{"formula": "As dangling bond (backed by one As, one Ga and one In) with added SH near the interface of Al2O3 on As-terminated In0.5Ga0.5As(001)", "case": "depth 1.3 Å in In0.5Ga0.5As from interface 2, between its lower As-terminated (001) face and Al2O3", "xc": "DFT-HSE06", "remark": "one site in one model; the site was built around H, so may be tight; a lower structure may be missing; the passivant also bonds to other atoms; a nearby site is lower; a lower state of another sort isn't counted; not checked against measurements", "passivation reaction energy (negative if exothermic) exchanging atoms with orthorhombic S8 and H2 molecules (Fermi level at mid-gap of In0.5Ga0.5As) [eV]": -0.30, "H2S-based passivation reaction energy with 1/2 H2 by-product (negative if exothermic), Fermi energy at mid-gap of In0.5Ga0.5As [eV]": 0.12}